DFT results

formula; symmetry; functional; result
LiVTe₂; P6̄m2; MGGAC; density of states within about 0.4 eV of the Fermi level 0.589 states/eV per atom
Pd₂GeO₆; C2/m; r2SCAN+D3(BJ); electron effective mass 0.97 electron masses
Ni₃CuAl₂; P3m1; mBEEF; formation energy -0.21 eV per atom
Co₃AgCu₄In₄; P3m1; PET-OMat-S (machine-learned potential); formation energy 0.19 eV per atom